ZrCrN2 in P4/mmm was studied in PW91, where its magnetic moment per atom equals 0.71 μ_B/atom.
Ga2SeS in P63mc (uniaxial strain ε = -1% along [1-100]) was studied in PBE+D3(BJ) (remark: doubtful), where its static dielectric constant κ equals 9.5.
Within DFT (PBEsol), tetragonal BaTiO3 (+0.8% isotropic strain within the (100) plane) is found to have an elastic strain energy of 1.222 meV atom⁻¹ and a direction-averaged in-plane stress σip (positive for tension) of 1.834 GPa.
InGaAlN3 in Cm (+2.4% [100] uniaxial strain, lateral dimensions fixed) was studied in DFT (LDA), where its computed VBM–CBM gap equals 1.05 eV.